* reaction (Cp)* → cyclo[CCHCHCHCH]* + H* on Rh(111) precovered with 9.9 O per nm², 1.01 nm² cell: harmonic transition-state theory on optB88-vdW//rev-vdW-DF2 (remark: the same calculation in rev-vdW-DF2 missed its lab check on clean surfaces' barriers; the layer rearranges into a higher form than its reference, and a lower one may exist; the search may have missed a lower arrangement of the layer) log10(k1/s⁻¹), forward step, T = 200 °C -1.6, log10(k1/s⁻¹), forward step, T = 300 °C 1.1, log10(k1/s⁻¹), forward step, T = 400 °C 3.0, log10 of the reverse rate constant in s⁻¹ at 300 °C, per site at unit coverages 11.2
* the reaction SiHI2* → SiHI* + I* on Si-terminated TaSi2(10-12): harmonic transition-state theory on rev-vdW-DF2 (remark: this method missed its lab check on barriers; no saddle, as the path falls straight to the products) log10(k1/s⁻¹), forward step, T = 200 °C 11.2, log10(k1/s⁻¹), forward step, T = 300 °C 11.3, log10(k1/s⁻¹), forward step, T = 400 °C 11.4
* splitting of surface-bound Al(CH₃CH(CH₃)O)I into adsorbed Al(CH₃CH(CH₃)O) and one iodine adatom on an Al₃Ti(110) slab terminated by aluminum: harmonic transition-state theory on r2SCAN+rVV10//rev-vdW-DF2 (remark: the same calculation in rev-vdW-DF2 missed its lab check on barriers) log10(k1/s⁻¹), forward step, T = 200 °C 5.3, log10(k1/s⁻¹), forward step, T = 300 °C 6.7, log10(k1/s⁻¹), forward step, T = 400 °C 7.7, log10 of the reverse rate constant in s⁻¹ at 300 °C, per site at unit coverages 12.5
* reaction CH2NH* → CH2* + NH* on Mo/Si-terminated tetragonal MoSi2(110): harmonic transition-state theory on RPBE//rev-vdW-DF2 log10(k1/s⁻¹), forward step, T = 200 °C 0.1, log10(k1/s⁻¹), forward step, T = 300 °C 2.5, log10(k1/s⁻¹), forward step, T = 400 °C 4.2, log10 of the reverse rate constant in s⁻¹ at 300 °C, per site at unit coverages -3.9, log10 of the reactive sticking probability at 300 °C -5.2
* CH₃CH₂CHCH₂(a) → CH₃CHCHCH₂(a) + H(a) on the Ru(10-15) facet: harmonic transition-state theory on r2SCAN+rVV10//rev-vdW-DF2 (remark: the same calculation in rev-vdW-DF2 missed its lab check on barriers) log10(k1/s⁻¹), forward step, T = 200 °C 12.2, log10(k1/s⁻¹), forward step, T = 300 °C 12.4, log10(k1/s⁻¹), forward step, T = 400 °C 12.6, log10 of the reverse rate constant in s⁻¹ at 300 °C, per site at unit coverages 5.8, log10 of the reactive sticking probability at 300 °C 0.0
* (CH₃)₃CN(a) → CH₃C(CH₂)(CH₃)N(a) + H(a) on the Mo(321) facet: harmonic transition-state theory on rev-vdW-DF2 (remark: this method missed its lab check on barriers) log10(k1/s⁻¹), forward step, T = 200 °C 5.2, log10(k1/s⁻¹), forward step, T = 300 °C 6.4, log10(k1/s⁻¹), forward step, T = 400 °C 7.2, log10 of the reverse rate constant in s⁻¹ at 300 °C, per site at unit coverages -0.1
* CHCCC(a) → CCC(a) + CH(a), θ-CuAl₂(001), Al termination: harmonic transition-state theory on r2SCAN+rVV10//rev-vdW-DF2 (remark: the same calculation in rev-vdW-DF2 missed its lab check on barriers; the surface itself rearranges) log10(k1/s⁻¹), forward step, T = 200 °C -5.3, log10(k1/s⁻¹), forward step, T = 300 °C -2.1, log10(k1/s⁻¹), forward step, T = 400 °C 0.2, log10 of the reverse rate constant in s⁻¹ at 300 °C, per site at unit coverages -0.5
* Ir(C₂H₅)(CO)₃(a) → Ir(C₂H₄)(CO)₃(a) + H(a) on the Ir(111) facet: harmonic transition-state theory on optB88-vdW//rev-vdW-DF2 (remark: the same calculation in rev-vdW-DF2 missed its lab check on barriers; a ligand is bound by another atom than usual; only an estimate, as no saddle converged; further bonds break past the saddle) log10(k1/s⁻¹), forward step, T = 200 °C 8.6, log10(k1/s⁻¹), forward step, T = 300 °C 9.3, log10(k1/s⁻¹), forward step, T = 400 °C 9.8, log10 of the reverse rate constant in s⁻¹ at 300 °C, per site at unit coverages 6.3
* reaction MoH2(Cp)* → MoH2* + (Cp)* on Mo/N-terminated β-Mo2N(001): harmonic transition-state theory on rev-vdW-DF2 (remark: this method missed its lab check on barriers; no saddle, and the path may rise further) log10(k1/s⁻¹), forward step, T = 200 °C -1.5, log10(k1/s⁻¹), forward step, T = 300 °C 1.0, log10(k1/s⁻¹), forward step, T = 400 °C 2.7, log10 of the reverse rate constant in s⁻¹ at 300 °C, per site at unit coverages 6.3
* the reaction COH* → OH* + C* on N-terminated ε-TaN(10-11): harmonic transition-state theory on optB88-vdW//rev-vdW-DF2 (remark: the same calculation in rev-vdW-DF2 missed its lab check on barriers) log10(k1/s⁻¹), forward step, T = 200 °C 6.1, log10(k1/s⁻¹), forward step, T = 300 °C 7.3, log10(k1/s⁻¹), forward step, T = 400 °C 8.1, log10 of the reverse rate constant in s⁻¹ at 300 °C, per site at unit coverages -4.8
* TiI₄* + AlH₂* -> AlH₂I* + TiI₃* on γ-TiAl(110) with Al termination: harmonic transition-state theory on rev-vdW-DF2 (remark: this method missed its lab check on barriers; an adsorbed state has a lower form, perhaps behind a barrier; the path may rise further; only an estimate, as no saddle converged) log10 of the forward rate constant in s⁻¹ at 200 °C, per site at unit coverages 12.3, log10 of the forward rate constant in s⁻¹ at 300 °C, per site at unit coverages 12.3, log10 of the forward rate constant in s⁻¹ at 400 °C, per site at unit coverages 12.3
* NiSi(010) surface step SiFI(ad) → SiI(ad) + F(ad) (Ni/Si-terminated, cell edges b < a < c): harmonic transition-state theory on rev-vdW-DF2 (remark: this method missed its lab check on barriers; a much lower path may exist) log10(k1/s⁻¹), forward step, T = 200 °C 0.3, log10(k1/s⁻¹), forward step, T = 300 °C 2.5, log10(k1/s⁻¹), forward step, T = 400 °C 4.0, log10 of the reverse rate constant in s⁻¹ at 300 °C, per site at unit coverages 1.0
* the reaction SiClI3* → SiClI2* + I* on Si-terminated NbSi2(10-12): harmonic transition-state theory on r2SCAN+rVV10//rev-vdW-DF2 (remark: the same calculation in rev-vdW-DF2 missed its lab check on barriers; the surface itself rearranges) log10(k1/s⁻¹), forward step, T = 200 °C 12.5, log10(k1/s⁻¹), forward step, T = 300 °C 12.5, log10(k1/s⁻¹), forward step, T = 400 °C 12.5, log10 of the reverse rate constant in s⁻¹ at 300 °C, per site at unit coverages -2.2, log10 of the reactive sticking probability at 300 °C 0.0
* F–H bond scission of HF* to F* + H* over the Si termination of NiSi₂(111): harmonic transition-state theory on RPBE//rev-vdW-DF2 log10(k1/s⁻¹), forward step, T = 200 °C 6.0, log10(k1/s⁻¹), forward step, T = 300 °C 7.0, log10(k1/s⁻¹), forward step, T = 400 °C 7.7, log10 of the reverse rate constant in s⁻¹ at 300 °C, per site at unit coverages -4.7, log10 of the reactive sticking probability at 300 °C -6.3
* SiHOH(a) → OH(a) + SiH(a) on the tungsten (110) surface: harmonic transition-state theory on optB88-vdW//rev-vdW-DF2 (remark: the same calculation in rev-vdW-DF2 missed its lab check on barriers) log10(k1/s⁻¹), forward step, T = 200 °C 5.2, log10(k1/s⁻¹), forward step, T = 300 °C 6.4, log10(k1/s⁻¹), forward step, T = 400 °C 7.3, log10 of the reverse rate constant in s⁻¹ at 300 °C, per site at unit coverages 5.0
* the reaction Ti(HI)(NH)I3* → Ti(NH)I3* + HI* on N/Ti-terminated TiN(100): harmonic transition-state theory on r2SCAN+rVV10//rev-vdW-DF2 (remark: the same calculation in rev-vdW-DF2 missed its lab check on barriers; the barrier may be far too high, as the path may not begin at the reactant's lowest pose; only an estimate, as no saddle converged) log10(k1/s⁻¹), forward step, T = 200 °C 2.7, log10(k1/s⁻¹), forward step, T = 300 °C 4.3, log10(k1/s⁻¹), forward step, T = 400 °C 5.4, log10 of the reverse rate constant in s⁻¹ at 300 °C, per site at unit coverages 3.0
* surface reaction C₂H₅_ads → CH₃_ads + CH₂_ads at the Hf/N-terminated (100) surface of HfN: harmonic transition-state theory on r2SCAN+rVV10//rev-vdW-DF2 (remark: the same calculation in rev-vdW-DF2 missed its lab check on barriers; the program warned about an electronic state) log10(k1/s⁻¹), forward step, T = 200 °C -6.3, log10(k1/s⁻¹), forward step, T = 300 °C -2.9, log10(k1/s⁻¹), forward step, T = 400 °C -0.5, log10 of the reverse rate constant in s⁻¹ at 300 °C, per site at unit coverages -3.5
* the reaction CH2N* → HCN* + H* on Si-terminated TiSi(210) (axes b < c < a): harmonic transition-state theory on optB88-vdW//rev-vdW-DF2 (remark: the same calculation in rev-vdW-DF2 missed its lab check on barriers) log10(k1/s⁻¹), forward step, T = 200 °C -0.6, log10(k1/s⁻¹), forward step, T = 300 °C 1.8, log10(k1/s⁻¹), forward step, T = 400 °C 3.5, log10 of the reverse rate constant in s⁻¹ at 300 °C, per site at unit coverages 6.0